DFT results

Within RPBE//r²SCAN+rVV10, the reaction Ga(CH3)2* → GaCH3* + CH3(g) (desorption of a radical) at a surface Sb atom on otherwise uncovered (110) surface of GaSb (periodic surface cell, 1.58 nm²) (remark: not checked against measurements; includes a rearrangement of the surface) is found to have a desorption energy of 1.87 eV.